Simulation summary

ordered Sc0.5Al0.5N in Cm, No. 8 / RPBE / mh* (harmonic average over directions): 0.452 mₑ
CdZnS2 in P3m1, -1.2% biaxial strain in the (0001) plane / PET-OMat-S+D3(BJ) (machine-learned potential) / strain energy Es: 2.206 meV/atom / average in-plane stress (tensile positive): -1.369 GPa
MnFeNi6 in Fm-3m / DFT-PBEsol / formation energy: -0.1 eV/atom
PbSe in Pm-3m / rev-vdW-DF2 / electronic DOS in a window of about ±0.2 eV centered on the Fermi energy: 0.397 states/eV per atom / ⟨vF⟩: 4.767 10⁵ m/s / relative total energy (Cmcm phase taken as zero): 161.9 meV/atom
Sb2STe2 in Cm, No. 8, at 4.5 GPa / r²SCAN+D3(BJ) / lattice parameter a: 14.41 Å / lattice constant b: 4.024 Å / unit-cell parameter c: 9.265 Å / mass density: 6.574 g/cm³ / mean distance to the closest neighbouring atom: 2.707 Å / minimum distance from Sb to its nearest neighbors: 2.473 Å
YPt2InP in P4/nmm / DFT-PBE / atomic volume: 20 Å³/atom
Sc2InGaO6 in R3, -2.25% biaxial strain in the (0001) plane, other dimensions held / DFT-PBE (remark: doubtful) / mh* (harmonic average over directions): 2.034 mₑ
MgCdZnTe3 in P3m1, No. 156 / DFT-PBEsol / mass density: 5.084 g/cm³ / mean distance to the closest neighbouring atom: 2.717 Å / lattice parameter a: 4.470 Å / unit-cell parameter c: 11.04 Å / mean distance d_avg of the 4 nearest atoms from the Te site: 2.747 Å
Fe6AlSbN2 in Fm-3m, No. 225 / DFT-PBE / total magnetic moment per atom: 1.1 μ_B/atom
MnS (manganese sulfide) in P6_3/mmc, No. 194 / DFT-PBEsol / maximum site-projected spin moment: 3.771 μB [experiment: MnS (α, Fm-3m): ordered moment 5 μB (for Mn, low temperature, neutron diffraction)]
ordered CdTe0.75Se0.25 in P-43m, No. 215 / Stillinger-Weber (force field) / bulk modulus: 45 GPa
ordered CdSe0.5Te0.5 in P-4m2, No. 115, -2.4% biaxial strain in the (001) plane / DFT-PBEsol / strain energy Es: 5.272 meV/atom / average in-plane stress (tensile positive): -1.074 GPa
BaSrHf2O6 in P4/mmm, No. 123 / DFT-r2SCAN / electron effective mass: 0.49 mₑ
W2S3Se in Cm / PET-OMAD-S+D3(BJ) (machine-learned potential) / atomic volume: 17 Å³/atom
WFePtNi in P4mm, No. 99 / PET-OMat-S (machine-learned potential) / minimum optical phonon frequency ω_min at the Γ point (imaginary modes negative): 97.65 1/cm
GaBP2 in R3m, No. 160, -4.5% biaxial strain in the (0001) plane / rev-vdW-DF2 / strain energy Es: 50.39 meV/atom / average in-plane stress (tensile positive): -11.70 GPa
CsKTe in F-43m, No. 216 / PET-OMAD-S+D3(BJ) (machine-learned potential) / formation energy: -1.0 eV/atom
Ni2Al in P-3m1, No. 164, +3% uniaxial strain along [11-20] / DFT (LDA) / atomic volume: 11 Å³/atom
CsBa2AsBr2 in P-6m2, -0.75% biaxial strain in the (0001) plane / DFT-PBE / strain energy Es: 0.662 meV/atom / average in-plane stress (tensile positive): -0.338 GPa
PbCaZr2O6 in P4/mmm / DFT-PBEsol (remark: doubtful) / mh* (harmonic average over directions): 1.775 mₑ
ordered Si0.5Ge0.5 in R-3m, No. 166, +3% biaxial strain in the (10-10) plane, other dimensions held / PET-OMat-S (machine-learned potential) / strain energy Es: 20.75 meV/atom / average in-plane stress (tensile positive): 4.697 GPa
ZrCr3N4 in Cmmm, No. 65 / DFT-PBEsol (remark: doubtful) / electronic DOS in a window of about ±0.2 eV centered on the Fermi energy: 0.514 states/eV per atom / spin polarization ratio near the Fermi energy: 43.61 %
Mg2CdHgTe4 in Cm, No. 8, +2% biaxial strain in the (010) plane, other dimensions held / GLLB-SC / mh* (harmonic average over directions): 0.302 mₑ
ordered Hg0.5Mg0.5S in P3m1, No. 156, -2% uniaxial strain along [0001] / DFT-PBE / atomic volume: 25 Å³/atom
YDy3Ni4Sb4 in P-43m, No. 215, at 12 GPa / HSEsol / total magnetic moment per atom: 1.2 μ_B/atom
ScYN2 in R-3m, No. 166 / DFT (LDA) (remark: doubtful: it includes the strain energy of another functional's geometry) / formation energy: -2.4 eV/atom
Hf3ZrO8 in Pmm2, -1.6% biaxial strain in the (100) plane / DFT-PBEsol / electron effective mass: 0.78 mₑ
In5Ga3Te8 in C2 / HSE06@PBE / theoretical smallest valence-to-conduction band gap at the same k-point: 0.710 eV
SnGeSb2Te5 in Cm, +2% uniaxial strain along [001] / DFT-r2SCAN / lattice parameter a: 14.05 Å / lattice constant b: 6.176 Å / unit-cell parameter c: 10.00 Å / mass density: 5.891 g/cm³ / mean distance to the closest neighbouring atom: 2.862 Å / minimum distance from Te to its nearest neighbors: 2.717 Å [experiment: unstrained SnGeSb2Te5 (trigonal, P-3m1): density 6.46 g/cm³ (X-ray density)]
ZrSiC2 in P3m1, on the lattice of TiSiC2 / DFT-PBEsol / minimum optical phonon frequency ω_min at the Γ point (imaginary modes negative): -81.56 1/cm
Sr2LaRuO6 in R-3, No. 148 / DFT-PBE / maximum site-projected spin moment: 2.007 μB
HfZrNi2Sn2 in R3m, No. 160 / DFT-PBE / atomic volume: 19 Å³/atom